InGaZnO4 with an amorphous structure, O atom (bonded to 3 Ga; 2.89 Å from the defect) at an O vacancy holding one H (charge +1; as H on metal; the missing O was bonded to 1 In, 1 Ga and 1 Zn; nearest metals Ga at 1.8 Å, Zn at 2.1 Å, In at 2.4 Å, Zn at 3.0 Å and Ga at 3.5 Å); LAK on r²SCAN geometries (remark: such values missed their lab check; a learned potential made the glass; includes a lasting rearrangement of the glass); quadrupole coupling C_Q of ¹⁷O 5.68 MHz